First-principles data

| Compound | Space group | Case | Theory | Cell length a [Å] | b lattice parameter [Å] | Lattice parameter c [Å] | Crystal density [g/cm^3] | Mean nearest-neighbor separation [Å] | Shortest Pb–neighbor distance in the first coordination shell [Å] |
|---|---|---|---|---|---|---|---|---|---|
| SnPb₂O₃ | P2₁/m, no. 11 | uniaxial strain ε = -3.6% along [100] | rev-vdW-DF2 | 4.815 | 3.958 | 12.04 | 8.413 | 2.266 | 2.329 |